First-principles data

Formula & Space group & Case & Theory & Remark & Result & observed \\
\hline
zirconium disulfide & P63mc & Zr 3d5/2 photoelectron line & HSE06 & - & binding energy with respect to the top of the valence band 179.25 eV & - \\
γ-indium monoselenide & - & - & r2SCAN+rVV10 & - & one-dimensional rms displacement of In atoms at 0 K 0.044 Å; one-dimensional rms displacement of Se atoms at 0 K 0.047 Å & - \\
SrP2 & P21/c & conduction electrons & HSE06 + spin-orbit coupling & - & thermopower at room temperature for a doping level of 1e+18 cm⁻³ -424 uV/K; thermopower at room temperature for a doping level of 1e+19 cm⁻³ -232 uV/K; thermopower at room temperature for a doping level of 1e+20 cm⁻³ -79 uV/K; thermopower at room temperature for a doping level of 1e+21 cm⁻³ -45 uV/K & - \\
Ho2O2(CN2) & P-3m1 & - & r²SCAN & without LO-TO splitting & highest optical phonon frequency at Γ 2137 cm⁻¹ & - \\
BiScIn2O6 & R3 & - & r²SCAN & - & mass-specific isochoric heat capacity at 298 K 0.353 J g⁻¹ K⁻¹ & - \\
In2Se2S & C2/m & at 600 K & r2SCAN+rVV10 & - & LTC along the b-axis 1.9 W/m-K & - \\
lithium manganate(V) & Pmn21 & - & r2SCAN+U & - & mean Li on-site force constant 74 N/m; mean Mn on-site force constant 686 N/m; mean O on-site force constant 236 N/m & - \\
D022 tantalum trialuminide & - & - & r²SCAN & - & mean linear expansion coefficient α at 100 K 3.9 ppm/K; mean linear expansion coefficient α at 200 K 7.3 ppm/K; mean linear expansion coefficient α at room temperature 8.5 ppm/K; mean linear expansion coefficient α at 400 K 9.0 ppm/K; mean linear expansion coefficient α at 500 K 9.3 ppm/K; mean linear expansion coefficient α at 700 K 9.5 ppm/K & linear thermal expansion coefficient = 11.7 10⁻⁶/K \\
As2Se3 & P-3m1 & - & r2SCAN + spin-orbit coupling & The undoped crystal's own electrons and holes change the coefficient by 10 μV/K or more up to 10¹⁸ per cm³ at 600 K and up to 10¹⁹ at 900 K, and the second set's often at heavier doping and lower temperature too. Those values, of which some even have their sign reversed, hang on the gap, and on giving electrons and holes the same relaxation time. r2SCAN usually makes a gap too narrow. HSE06 gives these bands a gap of 0.83 eV & Seebeck coefficient along a at zero doping and T = 600 K -259 uV/K; Seebeck coefficient along a at zero doping and T = 900 K -153 uV/K; intrinsic Seebeck coefficient along the c axis at 600 K 185 uV/K; intrinsic Seebeck coefficient along the c axis at 900 K 112 uV/K & - \\
Hf5Te4 & I4/m & - & r²SCAN & - & one-dimensional rms displacement of Hf atoms at 0 K 0.032 Å; one-dimensional rms displacement of Te atoms at 0 K 0.035 Å & - \\
Zn(OH)2 & P212121 & - & r²SCAN & - & mean Zn on-site force constant 195 N/m; mean O on-site force constant 372 N/m; mean H on-site force constant 245 N/m & - \\
ferroelectric strontium bismuth niobate & - & - & HSE06 & - & high-frequency dielectric constant 5.09; RI 2.26; optical anisotropy Δn 0.024; R (below Eg) 0.149; αe 26.8 Å³ per formula unit & - \\
Mg2VSbO6 & R3 & at a temperature of 300 K & r²SCAN & - & a-axis lattice thermal conductivity 12 W/m-K; LTC along the b-axis 12 W/m-K; lattice thermal conductivity along the c axis 13 W/m-K & - \\
RbZn(HSeO3)2Br & P2/c & - & r²SCAN & - & one-dimensional rms displacement of Rb atoms at 0 K 0.054 Å; one-dimensional rms displacement of Zn atoms at 0 K 0.048 Å; one-dimensional rms displacement of H atoms at 0 K 0.133 Å; one-dimensional rms displacement of Se atoms at 0 K 0.045 Å; one-dimensional rms displacement of Br atoms at 0 K 0.055 Å; one-dimensional rms displacement of O atoms at 0 K 0.068 Å & - \\
BeCdSi2P4 & I-4 & - & r²SCAN & - & electron Fröhlich coupling constant 0.172; conduction-band polaron binding energy 9.6 meV; m*_pol (electron) 0.37 m₀; hole Fröhlich coupling constant 0.189; polaron binding energy for holes 11 meV; hole polaron effective mass 0.44 m₀ & - \\
AlTa(PO4)2(SO4) & Cc & - & r²SCAN & - & max. EO coefficient rij 2.80 pm/V; maximum electro-optic figure of merit n³r 13.7 pm/V; maximum n³r/ε with ε along the applied field 1.58 pm/V & - \\